Simulation summary

r2SCAN on HSE06 geometries gives interstitial Ti in wurtzite GaN in P63mc (charge +3, spin 1/2, about Cs symmetry, nucleus: N with 1 Ti at 1.83 Å and 3 Ga at 1.98 to 2.05 Å, 1.83 Å from the atom with the most spin) a ¹⁴N nuclear quadrupole coupling constant of -1.87 MHz and a net unpaired spin inside the atomic Voronoi polyhedron of -0.031 electrons. r2SCAN on HSE06 geometries predicts that H in an interstitial position paired with a vacant Si site in Si2N2O in Cmc2_1, #36 (charge -2, spin 1/2, about C1 symmetry, nucleus: N with 2 Si at 1.69 to 1.70 Å, with the most spin) has a ¹⁴N nuclear quadrupole coupling constant of 4.76 MHz and a net unpaired spin inside the atomic Voronoi polyhedron of 0.740 electrons. r2SCAN on HSE06 geometries gives Si on the N site in beta-Si3N4 (charge 0, spin 1/2, on the N site with 3 Si at a mean 1.73 Å, about C3h symmetry, nucleus: N with 3 Si at 1.76 Å, 2.83 Å from the atom with the most spin, mean of 2 alike) (remark: this charge is never the stable one) a ¹⁴N nuclear quadrupole coupling constant of -2.20 MHz and a net unpaired spin inside the atomic Voronoi polyhedron of 0.099 electrons. r2SCAN on HSE06 geometries gives a vacant N site in h-BN in P6_3/mmc, #194 (at the measured lattice, charge 0, spin 1/2, about Cs symmetry, nucleus: N with 3 B at 1.44 to 1.46 Å, 1.44 Å from the atom with the most spin, mean of 2 alike) a ¹⁴N nuclear quadrupole coupling constant of 0.57 MHz and a net unpaired spin inside the atomic Voronoi polyhedron of 0.008 electrons. r2SCAN on HSE06 geometries gives a Si-for-N substitution in wurtzite AlN in P6_3mc, #186 (charge 0, spin 1/2, about C1 symmetry, nucleus: N with 4 Al at 1.88 to 1.91 Å, 3.13 Å from the atom with the most spin, mean of 2 alike) a ¹⁴N nuclear quadrupole coupling constant of 0.28 MHz and a net unpaired spin inside the atomic Voronoi polyhedron of 0.074 electrons. r2SCAN on HSE06 geometries predicts that C on O's site next to N on O's site in beta-Ga2O3 in C2/m (charge 0, spin 1/2, on the O site with 3 Ga at a mean 1.87 Å and the O site with 3 Ga at a mean 1.87 Å, about Cs symmetry, nucleus: N with 1 C at 1.43 Å and 3 Ga at 1.97 to 2.06 Å, part of the defect, 1.43 Å from the atom with the most spin) (remark: this charge is never the stable one; the sign means little, as η is near 1) has a ¹⁴N nuclear quadrupole coupling constant of -1.85 MHz.